DFT results

When Cu$_{65}$Al$_{35}$ in amorphous form (melt-and-quench method) is calculated with r²SCAN on PBEsol geometries (remark: one sample is partly crystalline; a learned potential made the glass), the rough relative contribution of copper to the PDOS at the Fermi level is 84 % and the rough relative contribution of aluminum to the PDOS at the Fermi level is 16 %. When Ca-alloyed rock-salt MgO containing 8 Ca in place of Mg per 16 formula units (one SQS realization, zero-stress geometry, s.g. P1) is calculated with DD-PBE0 on r²SCAN+rVV10 geometries (remark: not checked against measurements), the computed band gap E$_g$ is 6.74 eV.